normal spinel Al2MgO4, point defect Er_Mg, Δμi = 0 for all elements, relative to the elemental phases | rev-vdW-DF2 with HSE06 band edges (remark: the guest's 4f shell is frozen; not checked against measurements) | formation energy (EF = Eg/2): -0.17 eV | q minimizing the formation energy E_f(q) at EF = Eg/2 above the VBM: 1 e
β-YF3, point defect C_Y, Δμi = 0 for all elements, relative to the elemental phases | rev-vdW-DF2 with HSE06 band edges (remark: not checked against measurements) | formation energy (EF = Eg/2): 15.06 eV | q minimizing the formation energy E_f(q) at EF = Eg/2 above the VBM: -1 e
TiZrPb2O6 (space group R3m), point defect Br_O, occupying the 9b position with 1 Ti and 1 Zr neighboring it at an average of 2.05 Å, atoms exchanged with the pure elemental phases | HSE (remark: not checked against measurements) | formation energy (EF = Eg/2): 3.39 eV | q minimizing the formation energy E_f(q) at EF = Eg/2 above the VBM: 1 e | E_f(q = +1, EF = E_VBM): 1.43 eV
InAl3P4 (space group P-43m), W on Al's site, an ordered alloy, in the growth that favours it most, with chemical potentials relative to the elements of -0.43 eV for W and -1.08 eV for Al | r2SCAN with HSE06 band edges (remark: not checked against measurements) | formation energy (EF = Eg/2): 2.75 eV
InAl3As4 (space group P-43m), F on As's site, an ordered alloy, with the pure elements as reservoirs | rev-vdW-DF2 with HSE06 band edges (remark: not checked against measurements) | formation energy (EF = Eg/2): -1.95 eV | q minimizing the formation energy E_f(q) at EF = Eg/2 above the VBM: 0.00 e
zinc blende InSb (space group F-43m), point defect Au_i, Δμi = 0 for all elements, relative to the elemental phases | rev-vdW-DF2 with HSE06 band edges (remark: an unsure finite-size correction; a lower state may be missing; not checked against measurements) | formation energy (EF = Eg/2): 0.92 eV | q minimizing the formation energy E_f(q) at EF = Eg/2 above the VBM: 1 e
ZrSiO4 (space group I41/amd), Cr on Zr's site, with the pure elements as reservoirs | HSE (remark: a hybrid suits this metal reservoir poorly; not checked against measurements) | formation energy (EF = Eg/2): 6.03 eV | q minimizing the formation energy E_f(q) at EF = Eg/2 above the VBM: -1 e | E_f(q = +1, EF = E_VBM): 7.38 eV | E_f(q = 0, EF = E_VBM): 7.96 eV | E_f(q = -1, EF = E_VBM): 9.26 eV | E_f(q = -2, EF = E_VBM): 13.63 eV
rutile MgF2, point defect Pb_Mg, Δμi = 0 for all elements, relative to the elemental phases | rev-vdW-DF2 with HSE06 band edges (remark: not checked against measurements) | formation energy (EF = Eg/2): 5.71 eV | q minimizing the formation energy E_f(q) at EF = Eg/2 above the VBM: 0.00 e
trigonal Te (space group P3_121), point defect Cr_i, Δμi = 0 for all elements, relative to the elemental phases | HSE (remark: an unsure finite-size correction; a lower state may be missing; a hybrid suits this metal reservoir poorly; not checked against measurements) | formation energy (EF = Eg/2): 0.35 eV | E_f(q = +2, EF = E_VBM): -0.11 eV
GaAl3P4 (space group P-43m), Ru on Al's site, an ordered alloy, with the pure elements as reservoirs | rev-vdW-DF2 with HSE06 band edges (remark: not checked against measurements) | formation energy (EF = Eg/2): 2.71 eV | q minimizing the formation energy E_f(q) at EF = Eg/2 above the VBM: 1 e
ScAl7N8 (space group Cm), Nb on Sc's site, an ordered alloy, with the pure elements as reservoirs | HSE (remark: a hybrid suits this metal reservoir poorly; not checked against measurements) | formation energy (EF = Eg/2): 2.33 eV | q minimizing the formation energy E_f(q) at EF = Eg/2 above the VBM: 2 e | E_f(q = +2, EF = E_VBM): -3.01 eV | E_f(q = +1, EF = E_VBM): 0.03 eV | E_f(q = 0, EF = E_VBM): 3.83 eV | E_f(q = -1, EF = E_VBM): 8.96 eV
Zn4SeS3 (space group P-43m), Mo on Zn's site, an ordered alloy, with the pure elements as reservoirs | r2SCAN with HSE06 band edges (remark: not checked against measurements) | formation energy (EF = Eg/2): 3.02 eV | q minimizing the formation energy E_f(q) at EF = Eg/2 above the VBM: 1 e
AlGa3P4 (space group P-43m), point defect Si_Ga, ordered structure, atoms exchanged with the bulk elements | r2SCAN with HSE06 band edges (remark: not checked against measurements) | formation energy (EF = Eg/2): 0.86 eV | q minimizing the formation energy E_f(q) at EF = Eg/2 above the VBM: 1 e
cubic ZnS, point defect C_Zn, Δμi = 0 for all elements, relative to the elemental phases | HSE (remark: not checked against measurements) | formation energy (EF = Eg/2): 6.68 eV | q minimizing the formation energy E_f(q) at EF = Eg/2 above the VBM: 1 e | E_f(q = +2, EF = E_VBM): 4.30 eV | E_f(q = +1, EF = E_VBM): 4.99 eV | E_f(q = 0, EF = E_VBM): 7.09 eV | E_f(q = -1, EF = E_VBM): 9.36 eV
MgZn3Se4 (space group P-43m), As on Mg's site, an ordered alloy, with the pure elements as reservoirs | rev-vdW-DF2 with HSE06 band edges (remark: not checked against measurements) | formation energy (EF = Eg/2): 3.41 eV | q minimizing the formation energy E_f(q) at EF = Eg/2 above the VBM: 1 e
1T-HfS2 (space group P-3m1), point defect Ru_i, Δμi = 0 for all elements, relative to the elemental phases | rev-vdW-DF2 with HSE06 band edges (remark: a lower state may be missing; not checked against measurements) | formation energy (EF = Eg/2): 0.30 eV | q minimizing the formation energy E_f(q) at EF = Eg/2 above the VBM: 2 e
GaAl7N8 (space group Cm), interstitial Pt, an ordered alloy, with the pure elements as reservoirs | rev-vdW-DF2 with HSE06 band edges (remark: a lower state may be missing; not converged with the cell's size; not checked against measurements) | formation energy (EF = Eg/2): 7.76 eV | q minimizing the formation energy E_f(q) at EF = Eg/2 above the VBM: 0.00 e
AlInP2 (space group P-4m2), point defect Hf_In, Δμi = 0 for all elements, relative to the elemental phases | rev-vdW-DF2 with HSE06 band edges (remark: not checked against measurements) | formation energy (EF = Eg/2): -0.11 eV | q minimizing the formation energy E_f(q) at EF = Eg/2 above the VBM: 1 e
B1 PbS, point defect Cr_i, Δμi = 0 for all elements, relative to the elemental phases | r2SCAN+rVV10 with HSE06 band edges (remark: a lower state may be missing; not checked against measurements) | formation energy (EF = Eg/2): 1.04 eV | q minimizing the formation energy E_f(q) at EF = Eg/2 above the VBM: 1 e
LiNbO3-type TaLiO3, point defect Gd_Ta, Δμi = 0 for all elements, relative to the elemental phases | r2SCAN with HSE06 band edges (remark: the guest's 4f shell is frozen; not checked against measurements) | formation energy (EF = Eg/2): 2.09 eV | q minimizing the formation energy E_f(q) at EF = Eg/2 above the VBM: -2 e
HfZrO4 (space group Cmmm), Rh on Zr's site, with the pure elements as reservoirs | HSE (remark: a hybrid suits this metal reservoir poorly; not checked against measurements) | formation energy (EF = Eg/2): 8.23 eV | q minimizing the formation energy E_f(q) at EF = Eg/2 above the VBM: -1 e | E_f(q = +2, EF = E_VBM): 7.94 eV | E_f(q = +1, EF = E_VBM): 8.23 eV | E_f(q = 0, EF = E_VBM): 9.19 eV | E_f(q = -1, EF = E_VBM): 10.91 eV
hexagonal La2O3, point defect Mg_La, Δμi = 0 for all elements, relative to the elemental phases | HSE (remark: a hybrid suits this metal reservoir poorly; not checked against measurements) | formation energy (EF = Eg/2): 3.38 eV | q minimizing the formation energy E_f(q) at EF = Eg/2 above the VBM: -1 e | E_f(q = +2, EF = E_VBM): 2.82 eV | E_f(q = +1, EF = E_VBM): 3.34 eV | E_f(q = -1, EF = E_VBM): 5.99 eV
Bi3SbTe6 (space group R-3m), point defect Ru_i, ordered structure, atoms exchanged with the bulk elements | rev-vdW-DF2 with HSE06 band edges (remark: a lower state may be missing; not checked against measurements) | formation energy (EF = Eg/2): 1.69 eV | q minimizing the formation energy E_f(q) at EF = Eg/2 above the VBM: 2 e
Zn7MgSe8 (space group F-43m), point defect Zr_Zn, ordered alloy, 4b site with 4 Se nearest neighbors at an average distance of 2.47 Å, chemical potentials set to those of the pure elements | HSE (remark: a hybrid suits this metal reservoir poorly; not checked against measurements) | formation energy (EF = Eg/2): 0.06 eV | q minimizing the formation energy E_f(q) at EF = Eg/2 above the VBM: 2 e | E_f(q = +2, EF = E_VBM): -2.44 eV | E_f(q = +1, EF = E_VBM): -1.12 eV | E_f(q = 0, EF = E_VBM): 1.15 eV
Al2SbAs (space group P-4m2), point defect K_i, ordered structure, atoms exchanged with the bulk elements | rev-vdW-DF2 with HSE06 band edges (remark: a lower state may be missing; not checked against measurements) | formation energy (EF = Eg/2): 1.50 eV | q minimizing the formation energy E_f(q) at EF = Eg/2 above the VBM: 1 e
InAl7N8 (space group Cm), Sr on Al's site, an ordered alloy, on the 2a site with 4 N neighbours at a mean 1.91 Å, with the pure elements as reservoirs | rev-vdW-DF2 with HSE06 band edges (remark: not converged with the cell's size; not checked against measurements) | formation energy (EF = Eg/2): 4.15 eV | q minimizing the formation energy E_f(q) at EF = Eg/2 above the VBM: -1 e
stibnite (Sb2S3), point defect Na_i, Δμi = 0 for all elements, relative to the elemental phases | r2SCAN+rVV10 with HSE06 band edges (remark: a lower state may be missing; not checked against measurements) | formation energy (EF = Eg/2): -1.32 eV | q minimizing the formation energy E_f(q) at EF = Eg/2 above the VBM: 1 e
ceria (CeO2) (space group Fm-3m), point defect Cd_Ce, Δμi = 0 for all elements, relative to the elemental phases | rev-vdW-DF2 with HSE06 band edges (remark: not checked against measurements) | formation energy (EF = Eg/2): 9.29 eV | q minimizing the formation energy E_f(q) at EF = Eg/2 above the VBM: -2 e
As2Se3 (space group C2/m), Sc on As's site, on the 4i site with 6 Se neighbours at a mean 2.68 Å, with the pure elements as reservoirs | r2SCAN+rVV10 with HSE06 band edges (remark: not checked against measurements) | formation energy (EF = Eg/2): -4.59 eV | q minimizing the formation energy E_f(q) at EF = Eg/2 above the VBM: 0.00 e
bixbyite Sc2O3, point defect K_i, Δμi = 0 for all elements, relative to the elemental phases | rev-vdW-DF2 with HSE06 band edges (remark: a lower state may be missing; not checked against measurements) | formation energy (EF = Eg/2): 3.49 eV | q minimizing the formation energy E_f(q) at EF = Eg/2 above the VBM: 1 e
SnZn2O4 (space group P4_122), point defect Ti_Sn, Δμi = 0 for all elements, relative to the elemental phases | r2SCAN with HSE06 band edges (remark: not checked against measurements) | formation energy (EF = Eg/2): -4.26 eV | q minimizing the formation energy E_f(q) at EF = Eg/2 above the VBM: 0.00 e
luzonite Ga3AlAs4 (space group P-43m), Rh on Al's site, an ordered alloy, with the pure elements as reservoirs | rev-vdW-DF2 with HSE06 band edges (remark: a lower state may be missing; not checked against measurements) | formation energy (EF = Eg/2): 2.21 eV | q minimizing the formation energy E_f(q) at EF = Eg/2 above the VBM: 0.00 e